Computed values

the transition state of the gas-phase silylation Ti(CH3)Cl3 + SiH2Cl2 → Ti(SiHCl2)Cl3 + CH4, singlet path; ωB97X-D3(BJ); d(Ti–C) of the breaking bond: 2.21 Å; Mayer bond order (MBO) of the Ti–C bond being broken: 0.80; d(H–Si) of the breaking bond: 1.75 Å; Mayer bond order (MBO) of the H–Si bond being broken: 0.35; Ti···Si separation in the nascent bond: 2.70 Å; MBO(Ti···Si) for the bond being formed: 0.52
gaseous TiEt4⁻, doublet, anion of: tetraethyltitanium; ωB97X-D3(BJ); centre-to-ligand Ti–C distance: 2.176 Å; minimum C-Ti-C angle: 103 °; widest angle at titanium between two Ti–C bonds: 113 °